DFT results

DFT-r2SCAN run on Ba2MgH6 [P-3m1], species: H2 finished: mean energy to give off all its H2 = 1.66 eV per molecule, mass that it can give off as H2 = 1.98 %
DFT-r2SCAN run on Eu2C6S [No. 164] finished: density = 5.38 g/cm³, energy above competing phases = -13 meV/atom, cohesive energy = 6.53 eV/atom, states at Fermi level = 0.17 per eV per atom
DFT-PBE run on Sc2PdPt3Al2 [No. 224] finished: shear modulus = 23.3 GPa, Young's modulus = 66 GPa
r²SCAN+rVV10 run on K2OsTaO6 [Imma] finished: largest altermagnetic splitting = 0.20 eV, mean altermagnetic splitting = 0.032 eV, lead of the best altermagnetic order over the best other = 2.2 meV per magnetic atom
DFT-PBE run on YPdTl [No. 189] finished: energy of formation = -0.7 eV/atom
DFT-r2SCAN run on K2AgFeF6 [Fm-3m] finished: volume = 16 Å³/atom
PBEsol+DMFT at 600 K run on AlCrO3 [R3c], double counting: following, kelvin: 600 finished: magnetic ions' share of the states at the poorer edge of the gap by DMFT, taken as 0 if there is no gap or a wide band sets it = 82 %, mean lasting moment of the Cr atoms by DMFT = 2.9 μB
DFT-r2SCAN run on K2Yb2Sb2F [No. 139] finished: net moment = 0.0 μB/atom
DFT-HSE06 run on HfCuPO [No. 129] finished: computed least direct gap = 0.99 eV, density = 9.21 g/cm³, energy above competing phases = 107 meV/atom
DFT-r2SCAN run on NaMn4O8 [No. 216] finished: density = 4.43 g/cm³, cohesive energy = 4.78 eV/atom, states at Fermi level = 0.24 per eV per atom
DFT-r2SCAN run on NaReF6 [No. 225] finished: net moment = 0.0 μB/atom
r²SCAN+rVV10 run on Sr2Ca4N3 [No. 12] finished: energy of formation = -0.8 eV/atom
r²SCAN0 run on RbBe2AlF8 [P-3] finished: computed band gap = 10.9 eV
r²SCAN+rVV10 run on NaCaBr3 [No. 148] finished: computed least direct gap = 5.33 eV
DFT-PBE run on LiAg2Ge [No. 225] finished: density = 7.37 g/cm³, energy above competing phases = 1 meV/atom, cohesive energy = 2.76 eV/atom, states at Fermi level = 0.26 per eV per atom
r²SCANh run on Mg7Al2O10 [No. 12] finished: volume = 9 Å³/atom